DFT results

ZrHf₃C₂ in Pm by vdW-DF (remark: doubtful: it includes the strain energy of another functional's geometry) -> energy relative to the ordered R-3m structure 0.245 meV per atom